Calculated properties

HSE06+D3(BJ) run on MgO (Fm-3m) finished: calculated band-gap energy = 6.39 eV [experiment: band gap = 7.83 eV]
DFT (r2SCAN) run on trigonal Cd2MgS6Zn3 (#156), P3m1 atomic arrangement with 21% mixed pairs finished: calculated band-gap energy = 1.90 eV
HSE06+D3(BJ) run on triclinic C6H14AgN4O12 (#2), biaxial ε∥ = +2%, (001) plane finished: calculated band-gap energy = 0.00 eV
r2SCANh run on rhombohedral BiSe3Sn (#148), biaxial ε∥ = +1.6%, (0001) plane finished: calculated band-gap energy = 0.68 eV
DFT (r2SCAN) run on Y4S3O4 (Amm2), at 4.5 GPa finished: calculated band-gap energy = 2.49 eV
PBEsol+D3(BJ) run on Li5PSe (P4/mmm), on the lattice of Li5PS finished: calculated band-gap energy = 1.28 eV
MS-PBEl run on cubic NiReSn (#216) finished: calculated band-gap energy = 0.00 eV
SG4 run on trigonal CaO6SnTe (#149), uniaxially strained by +2% along [1-100] finished: calculated band-gap energy = 2.59 eV